With r2SCAN+rVV10, we obtain for CsK2Au3P2 (space group R-3m) a mean net atomic charge of Cs from Bader analysis of 0.75 e, a mean net atomic charge of K from Bader analysis of 0.79 e, a mean net atomic charge of Au from Bader analysis of -0.36 e and a mean net atomic charge of P from Bader analysis of -0.63 e. With r²SCAN, we obtain for Ta$_{6}$Nb$_{5}$Ir (space group Immm, #71) a mean atomic volume of 18 Å³ per atom. With r²SCAN, we obtain for BaRhIn$_{3}$Sn (space group Pmma, #51) a density of states at the Fermi level of 0.31 per eV per atom. Calculations on Li$_{4}$PdCd (space group Cmcm, #63) with r²SCAN yield a reflectance at 450 nm of 58 %, a reflectance at 550 nm of 75 %, a reflectance at 633 nm of 80 % and a reflectance at 650 nm of 81 %.